Computed values

F6 Mg2 Mn1 (space group P-31m) was studied in r2SCAN+U, where its Neel temperature equals 1.3 K, its T_ord (mean field) equals 1.5 K, its Curie–Weiss temperature equals -0.89 K, its magnon energy bandwidth equals 0.17 meV and its largest spin-wave velocity equals 0.086 km/s.